DFT-r2SCAN predicts that the (01-18) surface of smithsonite (ZnCO3) (O termination above ZnCO) has an outward relaxation of surface O atoms relative to the slab center of -0.09 Å. DFT-r2SCAN gives CaGeSiO5(100) surface [C2/c] (O termination above O and CaGeSiO) an outward relaxation of surface O atoms relative to the slab center of -0.14 Å. DFT-r2SCAN gives Ba2Pt2Ag(011) surface [Immm] (a half-occupied layer of Ag termination above Pt) an outward relaxation of surface Ag atoms relative to the slab center of -0.20 Å. DFT-r2SCAN predicts that AuCu3-type MgPd3(111) surface (MgPd3 termination above MgPd3) has an outward relaxation of surface Mg atoms relative to the slab center of -0.03 Å and an outward relaxation of surface Pd atoms relative to the slab center of -0.03 Å. DFT-r2SCAN predicts that the (100) surface of GdNi4P2 [P42/mnm] (ending in half a plane of Gd over Ni) has an outward relaxation of surface Gd atoms relative to the slab center of -0.14 Å. DFT-r2SCAN gives the (010) surface of Ca3Pd2P4 [C2/m] (ending in Ca3Pd2P4 over Ca3Pd2P4) an outward relaxation of surface Pd atoms relative to the slab center of -0.22 Å. DFT-r2SCAN gives β-Li3TaO4(110) surface (Li2O2 termination above Li) an outward relaxation of surface O atoms relative to the slab center of 0.00 Å. DFT-r2SCAN gives Ti2Bi(101) surface [I4/mmm] (a half-occupied layer of Ti termination above Bi) an outward relaxation of surface Ti atoms relative to the slab center of -0.84 Å. DFT-r2SCAN gives Ba4GaO(101) surface [P21/m] (Ba termination above Ba and Ga) an outward relaxation of surface Ba atoms relative to the slab center of 0.10 Å. DFT-r2SCAN predicts that GdNiIn2(001) surface [Cmcm] (In termination above GdNi) has an outward relaxation of surface In atoms relative to the slab center of -0.06 Å. DFT-r2SCAN gives the (010) surface of BaMoO3(SeO3) [P21/c] (a half-occupied layer of O termination above O, Mo, a half-occupied layer of O and Se) an outward relaxation of surface O atoms relative to the slab center of 0.05 Å. r2SCAN+rVV10 gives CrNbSe5(001) surface [P21/m] (a half-occupied layer of Se termination above NbSe) an outward relaxation of surface Se atoms relative to the slab center of -0.11 Å. DFT-r2SCAN gives DyIr2B2(010) surface [Fddd] (B termination above DyIr2) an outward relaxation of surface B atoms relative to the slab center of -0.12 Å. r2SCAN+U predicts that Sr2FeUO6(010) surface [P21/c] (O termination above O) has an outward relaxation of surface O atoms relative to the slab center of -0.22 Å. r2SCAN+rVV10 gives PF5(110) surface [I4/m] (F termination above F and PF) an outward relaxation of surface F atoms relative to the slab center of 0.01 Å. DFT-r2SCAN gives Hf3Zr2Fe2(100) surface [C2/m] (a half-occupied layer of Hf termination above Hf and Zr) an outward relaxation of surface Hf atoms relative to the slab center of -0.26 Å. DFT-r2SCAN predicts that the (101) surface of NbO2 [I41/amd] (ending in O over NbO) has an outward relaxation of surface O atoms relative to the slab center of -0.03 Å. r2SCAN+rVV10 gives CaY2Se2S2(111) surface [P2/m] (S termination above CaY2Se2) an outward relaxation of surface S atoms relative to the slab center of 0.35 Å. DFT-r2SCAN gives PrMgPt(10-10) surface [P-62m] (Pr termination above Pt) an outward relaxation of surface Pr atoms relative to the slab center of -0.14 Å. DFT-r2SCAN predicts that the (100) surface of GdVO4 [I41/amd] (ending in O over GdVO2) has an outward relaxation of surface O atoms relative to the slab center of -0.06 Å. DFT-r2SCAN predicts that orthorhombic Sr2Si(101) surface [Pnma] (SrSi termination above Sr) has an outward relaxation of surface Sr atoms relative to the slab center of 0.23 Å and an outward relaxation of surface Si atoms relative to the slab center of -0.31 Å. r2SCAN+rVV10 predicts that the (001) surface of Ba3Zn2As4 [C2/m] (ending in Ba over As) has an outward relaxation of surface Ba atoms relative to the slab center of -0.23 Å. r2SCAN+rVV10 predicts that RbYS2(10-14) surface [R-3m] (S termination above RbY) has an outward relaxation of surface S atoms relative to the slab center of -0.01 Å. DFT-r2SCAN gives YAlO3(001) surface [Pnma] (2 O termination above O) an outward relaxation of surface O atoms relative to the slab center of -0.18 Å. DFT-r2SCAN gives calcite-type InBO3(10-17) surface (a half-occupied layer of InO2 termination above BO) an outward relaxation of surface In atoms relative to the slab center of -0.63 Å and an outward relaxation of surface O atoms relative to the slab center of -0.03 Å. DFT-r2SCAN gives ZnMnCrS4(101) surface [Imma] (a half-occupied layer of Mn termination above Zn) an outward relaxation of surface Mn atoms relative to the slab center of -0.29 Å. r2SCAN+rVV10 gives C12H12BN8Tl(100) surface [P-1] (Tl termination above H) an outward relaxation of surface Tl atoms relative to the slab center of -0.06 Å. DFT-r2SCAN gives the (100) surface of DyNiSb2 [P4/nmm] (ending in DyNiSb2 over DyNiSb2) an outward relaxation of surface Dy atoms relative to the slab center of -0.22 Å and an outward relaxation of surface Ni atoms relative to the slab center of -0.33 Å. DFT-r2SCAN gives the (010) surface of Ca4Ti3O10 [Pbca] (ending in 3 O over 2 Ca) an outward relaxation of surface O atoms relative to the slab center of -0.21 Å. DFT-r2SCAN gives CuMn2O4(001) surface [I41/amd] (a half-occupied layer of Cu termination above 2 O) an outward relaxation of surface Cu atoms relative to the slab center of -0.67 Å. r2SCAN+U+rVV10 gives CrOBr(001) surface [Pmmn] (Br termination above Cr) an outward relaxation of surface Br atoms relative to the slab center of 0.00 Å. DFT-r2SCAN predicts that the (110) surface of CaIrZn3 [P4/nmm] (ending in half a plane of CaZn over IrZn2) has an outward relaxation of surface Zn atoms relative to the slab center of -1.44 Å and an outward relaxation of surface Ca atoms relative to the slab center of -0.63 Å.